Simulation summary

formula	space group	case	method	remark	result
CaY3In4	R-3m	(02-21) surface	r2SCAN+rVV10	-	WF 3.37 eV
IrAsS	Pca21	-	Boltzmann equation in r2SCAN	-	fractional contribution of intermode tunnelling to κph at room temperature from the phonon Boltzmann equation in r2SCAN 0.16 %; ratio of largest to smallest principal lattice thermal conductivity at room temperature from the phonon Boltzmann equation at the r²SCAN level 1.13; lowest principal lattice thermal conductivity at room temperature from the phonon Boltzmann equation with r2SCAN force constants 32.18 W m⁻¹ K⁻¹; mean relative spectral width of the phonon modes at room temperature from Boltzmann transport theory at the r²SCAN level 0.21 %; r2SCAN direction-averaged lattice thermal conductivity κL at room temperature 34.45 W m⁻¹ K⁻¹
Mn3MoO6	R-3	-	r2SCAN+U	-	bulk modulus B0 135 GPa
monoclinic CaGe2O5	-	-	r2SCANh, of the electrons alone, at long wavelengths	-	refractive index anisotropy (Δn) 0.054; real part of the refractive index 1.840
monoclinic AlNbO4	C2/m	start: r²SCAN	G₀W₀@r2SCAN	-	minimum over k of Ec(k) − Ev(k) in r2SCAN-based G0W0 6.22 eV; lowest direct bandgap relative to the fundamental bandgap (one-shot GW from r2SCAN) 0.22 eV
PtHf6Sb2	P-62m	-	the bands' velocities (r2SCAN, with PBEsol's spin-orbit correction)	-	plasma frequency (r2SCAN, with any SOC correction) 3.39 eV
Al24Zn3O40	Cm	-	HSE06 hybrid DFT	the magnetic order is undecided	net magnetization 0.03 Bohr magnetons per atom
Mg3Sc9O2	P-3m1	-	r2SCAN+rVV10, from the optical spectrum	-	intraband plasma energy ħω_p 2.23 eV